{"compound": "wurtzite gallium nitride", "system": "As-on-N substitution (As_N), q = +1, spin S = 1/2", "method": "HSE06 hybrid DFT", "remark": "rough, as its electronic state depends on the k-points", "minimum arsenic–gallium separation r_min [Å]": 2.28, "As–Ga stretching force constant for the nearest Ga atom [eV/Å²]": 11.7, "As–Ga distance to the 2nd nearest Ga atom [Å]": 2.28, "bond-stretching force constant between arsenic and its 2nd closest gallium atom [eV/Å²]": 10.6, "arsenic–gallium separation for the 3rd to 4th closest neighbouring gallium atoms [Å]": 2.29, "As–Ga bond-stretching force constant k (3rd–4th closest Ga atoms) [eV/Å²]": 8.6}